Calculations on PdPt5Ge3 (Amm2) with MACE-MPA-0 (machine-learned potential) (remark: without LO-TO splitting) yield a highest optical phonon frequency at Γ of 236 cm^-1. Calculations on Fe2CoAg (Pmmm) with PBE (remark: without LO-TO splitting) yield a highest optical phonon frequency at Γ of 238 cm^-1. With PBEsol, we obtain for Co2Sb (P4/nmm) (remark: without LO-TO splitting) a highest optical phonon frequency at Γ of 254 cm^-1. With MACE-MPA-0+D3(BJ) (machine-learned potential), we obtain for Hf3Se5S (P31m) (remark: without LO-TO splitting) a highest optical phonon frequency at Γ of 288 cm^-1. Calculations on ordered Ta0.5Nb0.5C (P-6m2) with PET-OMAD-S (machine-learned potential) (remark: without LO-TO splitting) yield a highest optical phonon frequency at Γ of 656 cm^-1. With PET-OMAD-S+D3(BJ) (machine-learned potential), we obtain for Ga3Te2Se (C2/m) (remark: without LO-TO splitting) a highest optical phonon frequency at Γ of 288 cm^-1. With PBE, we obtain for ordered Cd0.4Hg0.6Se0.4Te0.6 (Cm) (remark: without LO-TO splitting) a highest optical phonon frequency at Γ of 163 cm^-1. Calculations on IrPtSi2 (P21/m) with SevenNet-l3i5 (machine-learned potential) (remark: without LO-TO splitting) yield a highest optical phonon frequency at Γ of 399 cm^-1. With PET-OMat-S (machine-learned potential), we obtain for RuCoCu2 (P3m1) (remark: without LO-TO splitting) a highest optical phonon frequency at Γ of 270 cm^-1. Calculations on PdNiGeSi (P21/m) with PBEsol (remark: without LO-TO splitting) yield a highest optical phonon frequency at Γ of 363 cm^-1. Calculations on ordered Ga0.2Al0.8P0.8As0.2 (Cm) with MACE-MPA-0 (machine-learned potential) (remark: without LO-TO splitting) yield a highest optical phonon frequency at Γ of 425 cm^-1. Calculations on TaMo3N4 (P-3m1) with PET-OMAD-S (machine-learned potential) (remark: without LO-TO splitting) yield a highest optical phonon frequency at Γ of 614 cm^-1. Calculations on HfSnS2Se2 (Pm) with PET-OMAD-S+D3(BJ) (machine-learned potential) (remark: without LO-TO splitting) yield a highest optical phonon frequency at Γ of 315 cm^-1. Calculations on TiWN (P3m1) with SevenNet-0 (machine-learned potential) (remark: without LO-TO splitting) yield a highest optical phonon frequency at Γ of 619 cm^-1. With PET-MAD-S 1.6 (machine-learned potential), we obtain for TaSiC2 (R3m) (remark: without LO-TO splitting) a highest optical phonon frequency at Γ of 785 cm^-1. Calculations on Ti2PtPdSi2 (Pmn21) with PBE (remark: without LO-TO splitting) yield a highest optical phonon frequency at Γ of 415 cm^-1. Calculations on Ta3Ge2Si4 (C2) with MACE-MPA-0 (machine-learned potential) (remark: without LO-TO splitting) yield a highest optical phonon frequency at Γ of 357 cm^-1. Calculations on AgCu2Sn (Cmcm) with MACE-MPA-0 (machine-learned potential) (remark: without LO-TO splitting) yield a highest optical phonon frequency at Γ of 174 cm^-1. Calculations on Ti2Mo2CN (Imm2) with SevenNet-0 (machine-learned potential) (remark: without LO-TO splitting) yield a highest optical phonon frequency at Γ of 570 cm^-1. Calculations on ordered In0.4Al0.6P0.4As0.6 (R3m) with PBE (remark: without LO-TO splitting) yield a highest optical phonon frequency at Γ of 423 cm^-1. Calculations on RuPtGeSi (P21) with PET-OMat-S (machine-learned potential) (remark: without LO-TO splitting) yield a highest optical phonon frequency at Γ of 325 cm^-1. Calculations on Ca2Y2CAs2 (P-6m2) with PET-OMat-S (machine-learned potential) (remark: without LO-TO splitting) yield a highest optical phonon frequency at Γ of 382 cm^-1. With PBEsol, we obtain for AgGaSeTe (P3m1) (remark: without LO-TO splitting) a highest optical phonon frequency at Γ of 172 cm^-1. With SevenNet-l3i5 (machine-learned potential), we obtain for Tl2FeGeTe4 (I-42m) (remark: without LO-TO splitting) a highest optical phonon frequency at Γ of 198 cm^-1.